Q: What does r²SCAN+U give for Na2NiSi4O10 (space group P-1)?
A: The total magnetic moment per atom is 0.12 μB/atom.

Task: estimate the r²SCAN+U result for ZnCr2(SeO3)4 (space group #7).
Answer: total magnetic moment per atom 0.32 μB/atom

Task: estimate the r²SCAN+U+rVV10 result for CsCu4Cl7 (space group #31).
Answer: total magnetic moment per atom 0.17 μB/atom

Q: What does r2SCAN give for CuCrIrO6 (space group #163)?
A: The total magnetic moment per atom is 0.00 μB/atom.

Task: estimate the r²SCAN+rVV10 result for Ac6CrGe2S14 (space group P1).
Answer: total magnetic moment per atom 0.00 μB/atom

Task: estimate the r2SCAN result for YSc2Cu (space group #63).
Answer: total magnetic moment per atom 0.00 μB/atom

Task: estimate the r2SCAN result for Nb2Co3Si Laves phase.
Answer: total magnetic moment per atom 0.00 μB/atom

Q: What does r²SCAN+U give for Sr5Ti5O13 (space group P-1)?
A: The total magnetic moment per atom is 0.00 μB/atom.

Task: estimate the r2SCAN result for CuMoC2O4NH5 (space group #2).
Answer: total magnetic moment per atom 0.00 μB/atom

Task: estimate the r²SCAN+U result for Cu2Mn3V(PO4)6 (space group #1).
Answer: total magnetic moment per atom 0.17 μB/atom

Q: What does r2SCAN give for Y2MnIr3Si4 (space group #115)?
A: The total magnetic moment per atom is 0.00 μB/atom.

Q: What does r2SCAN give for AgIrTeO6 (space group #163)?
A: The total magnetic moment per atom is 0.00 μB/atom.

Task: estimate the r²SCAN+U result for Fe4OF7 (space group #4).
Answer: total magnetic moment per atom 0.00 μB/atom

Task: estimate the r2SCAN result for NiRuTe4 (space group #14).
Answer: total magnetic moment per atom 0.00 μB/atom

Q: What does r2SCAN give for BaAgMgF6 (space group #12)?
A: The total magnetic moment per atom is 0.00 μB/atom.

Q: What does r²SCAN+rVV10 give for Nb3VTe8 (space group #187)?
A: The total magnetic moment per atom is 0.31 μB/atom.